- ordered Ba<sub>0.5</sub>Sr<sub>0.5</sub>Ag<sub>2</sub>SnS<sub>2</sub>Se<sub>2</sub> (P2): HSE06 ΔE<sub>mix</sub> vs. C2 BaAg<sub>2</sub>SnS<sub>2</sub>Se<sub>2</sub> and C2 SrAg<sub>2</sub>SnS<sub>2</sub>Se<sub>2</sub> 0.214 meV atom⁻¹